Simulation summary

Task: estimate the transition-state theory on r2SCAN+rVV10 result for the reaction Si(OH)(OtBu)3 → Si(OtBu)3* + OH* (Si(OH)(OtBu)3 = tris(tert-butoxy)(hydroxy)silane) at a full inhibitor layer of butanethiol (bound by BuSH → C4H9S* + ½ H2; 5.9 per nm²), less one molecule per cell, on clean (110) surface of molybdenum (1.54 nm² cell, gas at 10 Pa) (remark: not checked against measurements; a structure isn't fully relaxed; a surface atom is drawn up, over an unknown barrier; from a constrained structure, not a true saddle; with estimated vibrations).
Answer: Arrhenius activation energy of the reaction from the adsorbed state at 250 °C 7.52 eV, log10 of the prefactor of the reaction from the adsorbed state in s⁻¹ at 250 °C 12.2, log10 k_fwd (k_fwd in s⁻¹, adsorbed reactant) at 250 °C -60.3 and log10 of the probability of reaction per gas-surface collision at 250 °C -73.7

Q: What does transition-state theory on rev-vdW-DF2//r2SCAN+rVV10 give for the reaction Cu(dmap)2 → Cu(dmap)* + dmap* (Cu(dmap)2 = bis(1-dimethylamino-2-propoxo)copper) on bare Cu(111) (1.48 nm² cell, gas at 10 Pa) (remark: this method missed its lab check on sticking probabilities; a higher saddle may lie on the way; a lower, reacted state exists)?
A: The Arrhenius activation energy of the reaction from the adsorbed state at 250 °C is 0.55 eV, the log10 k_fwd (k_fwd in s⁻¹, adsorbed reactant) at 250 °C is 7.6, the log10 of the backward rate constant (s⁻¹) at 250 °C is 5.0 and the log10(forward TOF / s⁻¹) at 250 °C, without the back reaction is 4.1.

Task: estimate the transition-state theory on HSE06-D3(BJ)//r2SCAN+rVV10 result for the reaction Ru(tmm)(CO)3 → Ru(tmm)(CO)2* + CO (Ru(tmm)(CO)3 = tricarbonyl(trimethylenemethane)ruthenium) on bare amorphous Al2O3 (1.11 nm² cell, gas at 10 Pa) (remark: r2SCAN+rVV10 missed its lab check on sticking probabilities; one patch of a glass that a learned potential made; the adsorbed molecule has a nearly broken bond).
Answer: Arrhenius activation energy of the reaction from the adsorbed state at 250 °C 1.30 eV and log10 k_fwd (k_fwd in s⁻¹, adsorbed reactant) at 250 °C 2.2

Q: What does transition-state theory on r2SCAN+rVV10 give for the reaction [C6H6O3P]* + Ru(tmm)(CO)3 → [C6H6O3P]Ru(tmm)(CO)2* + CO (Ru(tmm)(CO)3 = tricarbonyl(trimethylenemethane)ruthenium) at a full inhibitor layer of phenylphosphonic acid (bound by PhPO3H2 + OH* → PC6H6O3* + H2O; 3.4 per nm²) on amorphous SiO2 with 4.1 OH per nm² (1.45 nm² cell, gas at 10 Pa) (remark: not checked against measurements; an unconfirmed saddle; one patch of a glass that a learned potential made; the slab has a lower form; with estimated vibrations)?
A: The Arrhenius activation energy of the reaction from the adsorbed state at 250 °C is 1.83 eV, the log10 of the prefactor of the reaction from the adsorbed state in s⁻¹ at 250 °C is 11.9, the log10 k_fwd (k_fwd in s⁻¹, adsorbed reactant) at 250 °C is -5.7, the log10 of the backward rate constant (s⁻¹) at 250 °C is 9.2 and the log10 of the probability of reaction per gas-surface collision at 250 °C is -18.7.

Q: What does transition-state theory on rev-vdW-DF2//r2SCAN+rVV10 give for the reaction HfCl4 → HfCl3* + Cl* at a full inhibitor layer of pinacolborane (bound by HBpin → BC6H12O2* + ½ H2; 2.7 per nm²) on bare W(110) (1.48 nm² cell, gas at 10 Pa) (remark: not checked against measurements; from a constrained structure, not a true saddle; the inhibitors move aside, over an unknown barrier; the top may be a constrained point on the way into the layer; with estimated vibrations)?
A: The Arrhenius activation energy of the reaction from the adsorbed state at 250 °C is 1.06 eV, the log10 k_fwd (k_fwd in s⁻¹, adsorbed reactant) at 250 °C is 1.4, the log10 of the backward rate constant (s⁻¹) at 250 °C is 3.8 and the log10(forward TOF / s⁻¹) at 250 °C, without the back reaction is -8.3.

Task: estimate the transition-state theory on rev-vdW-DF2//r2SCAN+rVV10 result for the reaction Ru(tmm)(CO)3 → Ru(tmm)(CO)2* + CO (Ru(tmm)(CO)3 = tricarbonyl(trimethylenemethane)ruthenium) on aminated monoclinic HfO2(001), with 3.8 bridging NH2 and 3.8 bridging OH per nm² (1.06 nm² cell, gas at 10 Pa) (remark: this method missed its lab check on sticking probabilities; a lower path may exist; a lower, reacted state exists; the slab has a lower form).
Answer: Arrhenius activation energy of the reaction from the adsorbed state at 250 °C 1.66 eV, log10 k_fwd (k_fwd in s⁻¹, adsorbed reactant) at 250 °C -2.4, log10 of the backward rate constant (s⁻¹) at 250 °C 9.3 and log10 of the probability of reaction per gas-surface collision at 250 °C -16.2

Q: What does transition-state theory on optB88-vdW//r2SCAN+rVV10 give for the reaction MoCl5 → MoCl4* + Cl* at a full inhibitor layer of (dimethylamino)trimethylsilane (bound by SiMe3(NMe2) → SiC5H14N* + ½ H2; 2.2 per nm²) on clean (10-10) surface of ruthenium (0.92 nm² cell, gas at 10 Pa) (remark: not checked against measurements; its electronic state is in doubt; r2SCAN+rVV10's magnetism here may be an artefact; with estimated vibrations)?
A: The Arrhenius activation energy of the reaction from the adsorbed state at 400 °C is 0.44 eV, the log10 k_fwd (k_fwd in s⁻¹, adsorbed reactant) at 400 °C is 9.9, the log10 of the backward rate constant (s⁻¹) at 400 °C is 12.8 and the log10(forward TOF / s⁻¹) at 400 °C, without the back reaction is 4.1.

Q: What does transition-state theory on optB88-vdW//r2SCAN+rVV10 give for the reaction Mo(CO)6 → Mo(CO)5* + CO* at a full inhibitor layer of benzenethiol (bound by PhSH → C6H5S* + ½ H2; 2.8 per nm²), less one molecule per cell, on bare TiN(100) slab (1.78 nm² cell, gas at 10 Pa) (remark: not checked against measurements; its electronic state is in doubt; the inhibitors move aside, over an unknown barrier; with estimated vibrations)?
A: The Arrhenius activation energy of the reaction from the adsorbed state at 250 °C is 1.09 eV, the log10 k_fwd (k_fwd in s⁻¹, adsorbed reactant) at 250 °C is 2.6 and the log10(forward TOF / s⁻¹) at 250 °C, without the back reaction is -1.7.

Task: estimate the transition-state theory on r2SCAN+rVV10 result for the reaction N-H* + Si(NCO)4 → N-Si(NCO)3* + HNCO on a-Si3N4 with 4.3 NH2/nm² and 4.3 NH/nm² (1.16 nm² cell, gas at 10 Pa) (remark: this method missed its lab check on sticking probabilities; its edge-sharing tetrahedra may be unusually reactive; one patch of a glass that a learned potential made; the slab has a lower form).
Answer: Arrhenius activation energy of the reaction from the adsorbed state at 250 °C 0.41 eV, log10 of the prefactor of the reaction from the adsorbed state in s⁻¹ at 250 °C 11.1, log10 k_fwd (k_fwd in s⁻¹, adsorbed reactant) at 250 °C 7.2, log10 of the backward rate constant (s⁻¹) at 250 °C 2.9 and log10 of the probability of reaction per gas-surface collision at 250 °C -3.8

Q: What does transition-state theory on rev-vdW-DF2//r2SCAN+rVV10 give for the reaction C4H9O3P* + H* + H2O → BuPO3H2 + OH* at a full inhibitor layer of butylphosphonic acid (bound by BuPO3H2 → PC4H10O3* + H*; 2.8 per nm²) on wurtzite CoO(0001) with 5.7 bridging OH per nm² (a model of cobalt's native oxide) (1.40 nm² cell, gas at 10 Pa) (remark: r2SCAN+rVV10 missed its lab check on layers' densities and losses; a higher saddle may lie on the way; an unconfirmed saddle; includes a rearrangement of the surface; this method nearly closes the oxide's gap; with estimated vibrations)?
A: The Arrhenius activation energy of the reaction from the adsorbed state at 250 °C is 1.33 eV and the log10 k_fwd (k_fwd in s⁻¹, adsorbed reactant) at 250 °C is 2.6.

Q: What does transition-state theory on optB88-vdW//r2SCAN+rVV10 give for the reaction Mo(NMe2)3* + H2 → MoH(NMe2)2* + HNMe2 on Si(100)-(2×1), with one H on each dimer atom, carrying the product of Si-H* + Mo(NMe2)4 → Si-Mo(NMe2)3* + HNMe2 (1.18 nm² cell, gas at 10 Pa) (remark: not checked against measurements; a lower path may exist; the precursor's own reaction is doubtful)?
A: The Arrhenius activation energy of the reaction from the adsorbed state at 250 °C is 1.11 eV, the log10 k_fwd (k_fwd in s⁻¹, adsorbed reactant) at 250 °C is 3.1, the log10 of the backward rate constant (s⁻¹) at 250 °C is 8.8 and the log10 of the probability of reaction per gas-surface collision at 250 °C is -11.7.